Crystal & Symmetry & Functional & Density of states within about 0.2 eV of the Fermi energy [states/eV per atom] & Average electron speed at the Fermi level [10⁵ m/s] \\
\hline
MgPb₃ & P6̄m2 & PBEsol & 0.487 & 10.73 \\